Formula & Symmetry & Functional & ρ$_{calc}$ [g/cc] & Decomposition energy (negative if stable) [meV per atom] & E$_{coh}$ [eV atom⁻¹] \\
\hline
MnPO4·H2O & C2/c & DFT-r2SCAN & 3.13 & -46 & 4.75 \\